First-principles data

monoclinic ZrO₂ [P2₁/c, #14], Bi replacing Zr (BiZr), q = +1 by DFT (r2SCAN) => net Bader charge of one zirconium atom located 3.6 Å from the centre of the defect 2.66 e, net Bader charge of one oxygen atom located 4.5 Å from the centre of the defect -1.34 e